DFT results

monoclinic Ac4N2TeSeI2 (space group Cm) | r²SCAN | ρ_calc: 6.890 g/cm^3 | average distance from each atom to its closest neighbor: 2.835 Å | lattice parameter a: 17.11 Å | lattice parameter b: 4.336 Å | cell length c: 10.05 Å | angle between the a and c axes of the conventional cell: 115.5 deg
rhombohedral Ru2CO (space group R3m) | HSE06 | calculated direct band gap: 1.298 eV
tetragonal Nb5VIn2 intermetallic (space group I4/mmm) | r²SCAN | average DOS within approximately ±0.4 eV of the Fermi level: 0.610 states/eV per atom | frequency of the highest optical mode at Γ in the computed cell: 245.6 1/cm | mixing enthalpy with respect to P4/mmm Nb3In and P4/mmm V3In: 29.23 meV/atom
WMo (space group P21/m) | EAM (force field) | volume per atom: 15.8 A^3/atom
trigonal CdPbTeO6 (space group P312) | PBEsol | effective mass of electrons: 0.18 m0
tetragonal ordered In0.8Al0.2As (space group I-4m2), on the lattice of In4AlP5 | B3PW91 | calculated E_g: 1.70 eV
Nb3MoW (space group Cmcm) | PET-OMAD-S (machine-learned potential) | polycrystalline shear wave velocity: 2.218 km s⁻¹ | elastic-constant Debye temperature T_D: 291.6 K
cubic K3OI (space group Pm-3m) | LDA | lowest optical phonon frequency at Γ (imaginary shown as negative): 75.95 1/cm
tetragonal InSn intermetallic (space group P4/mmm), +2% uniaxial strain along [100], other dimensions held | PBEsol | lowest optical phonon frequency at Γ (imaginary shown as negative): 24.18 1/cm
TaMoIr2 (space group Cmmm) | PBEsol | polycrystalline shear wave velocity: 2.941 km s⁻¹ | elastic-constant Debye temperature T_D: 395.3 K
SrRuIrAs2 (space group I-4m2) | OFR2 | average DOS within approximately ±0.2 eV of the Fermi level: 0.369 states/eV per atom
rhombohedral sodium zinc chloride NaZnCl3 (space group R-3) | HISS | calculated E_g: 6.42 eV
orthorhombic tantalum nickel silicide Ta2NiSi2 (space group Immm) | HSE06 (remark: without LO-TO splitting) | maximum zone-center phonon frequency (no LO-TO splitting): 505 1/cm
trigonal InSbSSe2 (space group P3m1) | rVV10 | hole eff. mass (directional harmonic avg.): 0.424 m0 | G_H: 11.49 GPa | modulus of elasticity (Hill average): 31.29 GPa | C11: 71.99 GPa | C12: 40.49 GPa
monoclinic CuAg2C3N3S3 (space group Cm) | PBEsol | E_form: 0.24 eV atom⁻¹
HfPt2Ga (space group P63/mmc) | HSE06 | volume per atom: 17.0 A^3/atom